Computed values

amorphous InGaZnO4, O atom (neighbours Zn at 1.91 Å (which has 4 O), Zn at 2.06 Å (5 O), In at 2.09 Å (5 O), In at 2.28 Å (6 O)), defect-free, quenched sample 6, 1 eV broadening, energy scale calibrated to ZnO's measured peak by r2SCAN with half a core hole (remark: such values missed their lab check; a learned potential made the glass) -> oxygen K-edge photoabsorption onset (defined by σ reaching 0.25 Mb) 531.46 eV, E_centroid (O K-edge XAS, 528–548 eV) 538.96 eV, O K-edge NEXAFS peak position (1st of 5) 533.9 eV, E_peak (O K-edge XAS, 2nd of 5 peaks) 536.2 eV, O K-edge absorption peak energy (3rd of 5 peaks) 538.1 eV, O K-edge XANES peak energy (peak 4 of 5) 541.2 eV